{"formula": "SnNb4C2S", "sg": "P-6m2, hexagonal", "xc": "r²SCAN", "E_form [eV/atom]": -0.76}
{"formula": "Co3Cu4", "sg": "I4mm", "xc": "GGA-PBEsol", "E_form [eV/atom]": 0.11}
{"formula": "Sr6AlInO2", "sg": "Fm-3m", "xc": "SevenNet-l3i5 (machine-learned potential)", "E_form [eV/atom]": -1.26}
{"formula": "Si2GeC3", "sg": "Cm", "xc": "PET-OMat-S (machine-learned potential)", "E_form [eV/atom]": -0.05}
{"formula": "Al6Te5Se3", "sg": "Pm", "xc": "rev-vdW-DF2", "E_form [eV/atom]": -0.49}
{"formula": "Fe10Co12AlIn", "sg": "C2/m", "xc": "GGA-PBEsol", "E_form [eV/atom]": -0.05}
{"formula": "HgCu2Rh3Mg15", "sg": "C2/m, monoclinic", "xc": "HSE", "E_form [eV/atom]": -0.23}
{"formula": "NiPd2Te6", "sg": "P-31m, trigonal", "xc": "SevenNet-0 (machine-learned potential)", "E_form [eV/atom]": -0.34}